formula & space group & system & functional & result \\
\hline
Ti$_{5}$O & C2/c & - & r2SCAN+rVV10 & formation enthalpy -1.06 eV/atom \\
VO & P4/nmm & (100) surface, 12.6 Å film & r2SCAN & calculated electronic band gap 0.00 eV \\
Si$_{4}$GeCSn$_{2}$ & Pm & - & PBEsol & atomic volume 20.8 Å3/atom \\
Hf3Ru2Ni & P4/mmm & - & SevenNet-0 (machine-learned potential) & lowest zone-centre optic mode frequency (negative when imaginary) 48.51 cm^-1 \\